- ordered W0.6Mo0.4 (0001) surface (R-3m), slab thickness = 13.6 Å: GGA-PBEsol surface energy 3.80 J/m2
- NiRhCaSi2 (100) surface (I-4m2), slab thickness = 5.9 Å: GGA-PBEsol surface energy 1.63 J/m2
- Ga3Al2P2Sb3 (Cm), (010) surface, 4.1 Å film: PBEsol+D3(BJ) (remark: doubtful: it includes the strain energy of another functional's geometry) surface energy 0.82 J/m2
- Ag2Sn (I4/mmm), (100) surface, 3.6 Å film: PET-OMat-S (machine-learned potential) surface energy 0.61 J/m2
- ordered Hf0.2Ti0.8N (110) surface (I4/mmm), slab thickness = 4.3 Å: AM05 (remark: doubtful: it includes the strain energy of another functional's geometry) surface energy 1.64 J/m2
- In4AgLa5 (101) surface (P4/mmm), slab thickness = 10.9 Å: HSE (remark: doubtful: it includes the strain energy of another functional's geometry) surface energy 1.08 J/m2
- Pt2Fe (10-10) surface (P-62m), slab thickness = 19.1 Å: r2SCAN+rVV10 (remark: doubtful: it includes the strain energy of another functional's geometry) surface energy 2.27 J/m2
- Pb3Ba (0001) surface (R-3m), slab thickness = 5.7 Å: r²SCAN surface energy 0.34 J/m2
- NiB (110) surface (I41/amd), slab thickness = 4.1 Å: r2SCAN+rVV10 surface energy 1.89 J/m2
- ordered Zr0.75Ti0.25Rh (110) surface (P4/mmm), slab thickness = 4.4 Å: HSE (remark: doubtful: it includes the strain energy of another functional's geometry) surface energy 1.58 J/m2
- Mo4W3Ta (010) surface (Immm), slab thickness = 4.5 Å: GGA-PBEsol surface energy 3.16 J/m2
- Al3Cu2Ag3 (11-20) surface (R3m), slab thickness = 4.2 Å: EAM (force field) surface energy 1.24 J/m2
- CdHgS2 (Pmc21), (010) surface, 14.3 Å film: PET-OMat-S (machine-learned potential) surface energy 0.16 J/m2
- AlCr5 (110) surface (P4/mmm), slab thickness = 8.1 Å: r2SCAN+rVV10 (remark: doubtful: it includes the strain energy of another functional's geometry) surface energy 4.33 J/m2
- HgAg2GeS3Se (010) surface (Cm), slab thickness = 15.9 Å: GGA-PBEsol surface energy 0.34 J/m2
- W3Zr3N4 (100) surface (C2), slab thickness = 7.8 Å: GGA-PBEsol surface energy 2.20 J/m2